formula	space group	method	Fermi-level band narrowing in r2SCAN-based single-shot GW [%]	occupied band width W_occ (G0W0 starting from r²SCAN) [eV]	G_0W_0(r²SCAN) QP spectral weight Z at the Fermi energy
Ge2 In1 Sb1 Te5	#156	G0W0@r2SCAN	-5	10.01	0.727
Li1 S8 Sn4	#166	G0W0@r2SCAN	-7	1.19	0.641
Se2 Ta2 Te1	#11	G0W0@r2SCAN	-1	7.33	0.691
orthorhombic LaTiO3	Pnma	G0W0@r2SCAN	-5	0.92	0.535